DFT results

compound, system, method, remark, result
orthorhombic Hf0.5Zr0.5O2 sandwiched between W(001) electrodes with 6.0 additional O atoms/nm², O atom (bonded to 1 Hf at 2.05 Å and 2 W at 2.07 to 2.14 Å; 0.1 Å from the defect's centre; 1.4 Å outside the electrode's outer plane that the polarization points away from) at an O vacancy (1.4 Å outside the electrode's outer plane that the polarization points away from) in a stack, r2SCAN ΔSCF, "atoms' shifts narrowly missed their lab check; one small model of the interface; the stack has a lower, rebuilt form; atoms move off their sites; the defect has rebonded away from its first site", "E_B(O 1s, with defect) − E_B(O 1s, same atom without defect) 0.54 eV"
amorphous oxide of Ga and Zn in the atomic ratio 1:1, "O atom (of a hydroxyl; neighbours Ga at 1.89 Å (which has 4 O), Zn at 2.01 Å (4 O), Zn at 2.25 Å (4 O); H at 1.011 Å; 1.01 Å from the defect) at interstitial H (charge +1; as a hydroxyl; nearest metals Ga at 2.3 Å, Zn at 2.4 Å, Zn at 2.5 Å, Ga at 2.7 Å and Ga at 2.8 Å)", HSE06 ΔSCF on r2SCAN geometries, "a learned potential made the glass; without the cell's charged background, about 0.2 eV higher per unit of positive charge", O 1s core-level binding energy shift relative to the O average in the defect-free film 1.54 eV